Computed values

[PBE0-D3(BJ) on r²SCAN+rVV10 geometries] PSG with a 1:8 P:Si atomic ratio (modeled as Si₃₂P₄O₇₄), reaction Si-O + CH3OH → Si-OCH3 + H-O of one molecule with one Si-O bond, at the bond with the most stable TS found (remark: barely checked against measurements; the glass is a bond-switching model; probably about 0.2 eV too low, to judge by coupled cluster on molecules): Ea (from the molecule's lowest state next to the bond) = 0.80 eV
[rev-vdW-DF2//r²SCAN+rVV10] H-covered Ge(111), reaction SiH3CH3(g) + H* → SiH2CH3* + H2(g) (exchange with a surface group; the two bonds swap partners) at a surface Ge atom, 1.25 nm² cell (remark: not checked against measurements): activation energy with respect to the adsorbed reactant = 2.15 eV, ETS − E(separated reactants) = 1.98 eV, reverse barrier from the adsorbed products = 2.40 eV, energetic span δE, max(Ej − Ei) with state j after state i, desorption included = 2.15 eV
[HSE06-D3(BJ)//r²SCAN+rVV10 with a CCSD(T) cluster correction] α-cristobalite SiO2(101) with 4.9 single silanols per nm², reaction O-InMe2* + MeOH → O-InMe(OMe)* + CH4 (co-reactant's ligand exchange; following O-H* + InMe3 → O-InMe2* + CH4; the grafted In is bonded to one O and one OH of the surface), 1.63 nm² cell (remark: r2SCAN+rVV10 missed its lab check on barriers): ΔE‡ relative to the adsorbed reactants = 1.33 eV, barrier height measured from the separated reactants = 0.47 eV, reverse barrier from the adsorbed products = 1.55 eV
[ωB97M-V//r²SCAN+rVV10] clean InSb (110) facet, reaction Ga(C2H5)3(g) → Ga(C2H5)2* + C2H5* (dissociative adsorption; Ga(C2H5)2 goes to the Sb atom and C2H5 to the In atom) at two bonded surface atoms (bare In and bare Sb), surface supercell of 1.80 nm² (remark: r2SCAN+rVV10 missed its lab check on barriers): activation energy with respect to the adsorbed reactant = 0.30 eV, ETS − E(separated reactants) = -0.67 eV, Ea,rev = 0.46 eV, overall activation energy, largest rise from any state to a later one = 0.30 eV
[r²SCAN on r²SCAN+rVV10 geometries] ZnSnO₃ (amorphous), reaction Zn-O + H2O → Zn-OH + H-O of one molecule with one Zn-O bond, for one 2.06 Å bond taken as typical, with O (coordinated to 3 Zn and 1 Sn, at 86°, 109° and 118° to the bond) displaced from the attacked Zn (4-fold coordinated by O) (remark: barely checked against measurements; a learned potential made the glass; other bonds change too; probably about 0.2 eV too low, to judge by coupled cluster on molecules; the search is unsure in glasses with a metal; includes the molecule's move from another atom, where it may react more easily): Ea (from the molecule's lowest state next to the bond) = 0.27 eV
[HSE06-D3(BJ)//r²SCAN+rVV10] otherwise clean InAs(001)-β2(2×4), reaction H* + H* → H2(g) (recombinative desorption) at a threefold atom at the trench's edge and the dimer atom that it bears (In-H and As-H), 2.96 nm² cell (remark: r2SCAN+rVV10 missed its lab check on barriers): activation energy = 1.57 eV, reverse barrier from the adsorbed products = 1.54 eV
[rev-vdW-DF2//r²SCAN+rVV10] β-Si₃N₄(0001) terminated with 6.0 NH₂ and 6.0 NH groups per nm², reaction N-SiH2(NHtBu)* + H → N-SiH2* + tBuNH2 (ligand's removal by a hydrogen atom; following N-H* + SiH2(NHtBu)2 → N-SiH2(NHtBu)* + tBuNH2; the grafted Si is bonded to one NH of the surface), simulation cell of area 1.50 nm² (remark: not checked against measurements; the saddle covers only part of the step): ΔE‡ relative to the adsorbed reactants = 0.26 eV, barrier height measured from the separated reactants = 0.11 eV, reverse barrier from the adsorbed products = 0.35 eV
[HSE06-D3(BJ)//r²SCAN+rVV10] hydroxylated hexagonal-phase La₂O₃ (0001) (OH coverage = 10.0 nm⁻²), reaction O-AlMeCl* + H2O → O-AlCl(OH)* + CH4 (co-reactant's ligand exchange; following O-H* + AlMe2Cl → O-AlMeCl* + CH4; the grafted Al is bonded to one O and one OH of the surface), surface supercell of 1.20 nm² (remark: r2SCAN+rVV10 missed its lab check on barriers; a higher saddle may lie on the way; the barrier may be largely the molecule's release from another site; the saddle covers only a later part of the step): activation energy with respect to the adsorbed reactant = 1.31 eV, ETS − E(separated reactants) = 0.45 eV
[ωB97M-V//r²SCAN+rVV10] chlorine-terminated m-HfO₂(1̄11) with a Cl surface density of 9.2 nm⁻², ligand transfer Cl* + Hdmae → dmae* + HCl (dmae = 2-dimethylaminoethoxide), which hands dmae to a top Hf atom (originally bonded to 4 O and 3 Cl), cell area 1.31 nm² (remark: r2SCAN+rVV10 missed its lab check on barriers; a lower path may exist; includes the strain of a crowded layer): reaction barrier with respect to the adsorbed reactant = 1.58 eV, ETS − E_separated reactants = 0.76 eV, highest overall barrier between any state and a later state, with the desorption step counted = 1.58 eV
[r²SCAN+rVV10] bare wz-ZnO(101̄0) surface, reaction InMe2* → InMe* + Me* (further dissociation; following InMe3 → InMe2* + Me*; the grafted In is bonded to two O of the surface), surface supercell of 1.34 nm² (remark: not checked against measurements): activation energy = 0.78 eV
[r²SCAN+rVV10] C(100)-(2×1):H diamond, singly H-terminated dimer atoms, etch step F2(g) → 2 F (near the surface, with no covalent bond to it), with none of the surface's bonds parted, where those two aren't free atoms, but lie 2.0 Å apart as the molecule's anion (the first reaction of F2 near the C-C back bond of (*C)2(*CH)CH), cell area 1.01 nm² (remark: this method missed its lab check on barriers; another bond may react more easily; no saddle was found): activation energy from the initial state = 0.00 eV
[RPBE//r²SCAN+rVV10] 2×1-reconstructed clean Si(001) surface at +1.5% biaxial in-plane strain, reaction SiH3CH3(g) → SiH2CH3* + H* (dissociative adsorption) at the two atoms of one dimer (bare Si and bare Si), surface supercell of 2.44 nm² (remark: r2SCAN+rVV10 missed its lab check on barriers): activation energy with respect to the adsorbed reactant = 0.16 eV, overall activation energy, largest rise from any state to a later one = 0.20 eV
[HSE06-D3(BJ)//r²SCAN+rVV10] (100) LiF surface, ligand transfer F* + AlCl3 → Cl* + AlFCl2, which hands Cl to a top Li atom (originally bonded to 5 F), cell area 1.18 nm² (remark: r2SCAN+rVV10 missed its lab check on barriers; a higher saddle may lie on the way; a lower path may exist): reaction barrier with respect to the adsorbed reactant = 0.88 eV, ETS − E_separated reactants = -1.24 eV, reverse barrier from the adsorbed products = 0.82 eV, highest overall barrier between any state and a later state, with the desorption step counted = 2.07 eV
[r²SCAN+rVV10] amorphous Ta2O5 with 4.7 OH per nm², reaction O-Zr(NEtMe)3* + H2O → O-Zr(NEtMe)2(OH)* + HNEtMe (co-reactant's ligand exchange; following O-H* + Zr(NEtMe)4 → O-Zr(NEtMe)3* + HNEtMe; the grafted Zr is bonded to one O and one OH of the surface), 1.27 nm² cell (remark: this method missed its lab check on barriers; a barrierless path may exist; a higher saddle may lie on the way; a lower path may exist; one patch of a glass that a learned potential made; other bonds change too; the saddle covers only a later part of the step): activation energy from the start of the reaction path = 0.02 eV, ETS − E(separated reactants) = -1.15 eV
[rev-vdW-DF2 on r²SCAN+rVV10 geometries] Hf₂Si₂O₅N₂ (amorphous), reaction Si-O + NH3 → Si-NH2 + H-O of one molecule with one Si-O bond, representative site, bond length 1.6 Å, first shell of attacked Si: 2 O + 2 N, first shell of leaving O: 1 Si + 2 Hf at 94° and 154° to the bond (remark: barely checked against measurements; a learned potential made the glass; other bonds change too; probably about 0.2 eV too low, to judge by coupled cluster on molecules; the search is unsure in glasses with a metal; the highest of 3 saddles; includes the molecule's move from another atom, where it may react more easily; a higher saddle may lie on the way): Ea (from the molecule's lowest state next to the bond) = 1.97 eV
[r²SCAN on r²SCAN+rVV10 geometries] La₂Si₂O₇ (amorphous), reaction Si-O + HF → Si-F + H-O of one molecule with one Si-O bond, site selected as typical, Si–O distance 1.66 Å, first shell of 4 O for the attacked Si and 2 Si for the leaving O, Si–O–Si = 118° (remark: barely checked against measurements; a learned potential made the glass; other bonds change too; probably about 0.2 eV too low, to judge by coupled cluster on molecules; the search is unsure in glasses with a metal; the highest of 2 saddles; includes the molecule's move from another atom, where it may react more easily; the attacked bond doesn't fully break): Ea (from the molecule's lowest state next to the bond) = 0.54 eV